ordered GeS0.25Se0.75 [Pm] by rVV10 => length of lattice vector a 4.493 Å, b 3.890 Å, c lattice constant 11.11 Å, density ρ 4.785 g/cm³, mean NN distance 2.570 Å, lattice parameter β (conventional cell) 90.46 deg